- cubic KCdF3 (space group Pm-3m): r2SCAN shifted to the HSE06 gap long-wavelength refractive index 1.46, clamped-ion dielectric permittivity ε(∞) 2.14, n(589 nm) 1.47, Abbe number Vd 73, energy at which direct absorption first reaches 1 per micrometre 7.07 eV, calculated absorption threshold measured from the band-gap energy 1.96 eV; vs experiment: KCdF3 (Pnma): refractive index = 1.46 (at 589 nm)
- CoAuSb₂ (space group #164): r²SCAN ρλ along the worst axis 20.0 ×10⁻¹⁶ Ω m², transport spin polarisation 17 %
- Ti₄Mo₃Pt (space group #47): r²SCAN interband ε2 at 0.5 eV 105, interband ε2 at 0.75 eV 54, interband ε2 at 1 eV 41, interband ε2 at 1.25 eV 30, interband ε2 at 1.5 eV 26, interband ε2 at 2 eV 22
- CsHgScCl₆ (space group #149): r2SCAN+rVV10 calculated lowest direct energy gap with spin–orbit effects 3.11 eV
- SrAu2ZnGa2 (space group P-3m1): r²SCAN calculated E_gap 0.00 eV
- BaPdAl (space group #198): r²SCAN electric field gradient Vzz at Ba -3.05 ×10²¹ V/m², ηQ(Ba) 0.00, absolute value of the nuclear quadrupole coupling constant of barium 17.4 MHz, position of the highest-frequency peak in the barium NQR spectrum 8.72 MHz, electric field gradient Vzz at Pd 11.3 ×10²¹ V/m², ηQ(Pd) 0.00
- MgPdIn (space group #107): r²SCAN interband ε2 at 0.5 eV 9.7, interband ε2 at 0.75 eV 13, interband ε2 at 1 eV 32, interband ε2 at 1.25 eV 27, interband ε2 at 1.5 eV 17, interband ε2 at 2 eV 17
- RhSn (space group #62): r²SCAN C44 37.4 GPa, C55 81.7 GPa, C66 101 GPa
- AgZn₂In (space group #8): r²SCAN n(Ag 4d) per atom summed over filled states 9.8, EF-referenced center of mass of the occupied Ag 4d partial DOS -5.32 eV, n(Zn 3d) per atom summed over filled states 10, EF-referenced center of mass of the occupied Zn 3d partial DOS -7.73 eV, n(In 5s) per atom summed over filled states 1.6, EF-referenced center of mass of the occupied In 5s partial DOS -5.69 eV
- K4RhO4 (space group C2/m): r²SCAN effective electron mass at 5° to the ab-plane normal 5.5 m₀, electron mass 5° off the a-axis 29 m₀, electron effective mass along the b axis 50 m₀
- CrF₄ (space group #15): r2SCAN+U+rVV10 n(Cr 3d) per atom summed over filled states 3.7, occupied Cr 3d band center relative to the valence band maximum -3.33 eV, n(F 2p) per atom summed over filled states 5.5, occupied F 2p band center relative to the valence band maximum -3.33 eV
- MgCdS₂ (space group #12): r²SCAN hole effective mass mh* at 14° from [100] 0.57 m₀, mh* along b 1.9 m₀, hole mass 14° off the ab-plane normal 4.4 m₀
- MoPt₂Ge₂Si (space group #26): r²SCAN V/N 15.5 Å³/atom
- AmTe₂O₅Br (space group #139): r2SCAN+rVV10 E(VB) − E(VB−1) in the spin channel of the valence-band maximum 0.15 eV
- La2YNi2 (space group P4/mbm): r²SCAN interband ε2 at 0.5 eV 82, interband ε2 at 0.75 eV 59, interband ε2 at 1 eV 41, interband ε2 at 1.25 eV 37, interband ε2 at 1.5 eV 31, interband ε2 at 2 eV 23
- PaOI (space group #166): r2SCAN+rVV10 electric field gradient Vzz at O 1.52 ×10²¹ V/m², ηQ(O) 0.05, absolute value of the nuclear quadrupole coupling constant of oxygen 0.943 MHz, position of the highest-frequency peak in the oxygen NQR spectrum 0.283 MHz, electric field gradient Vzz at I 9.88 ×10²¹ V/m², ηQ(I) 0.06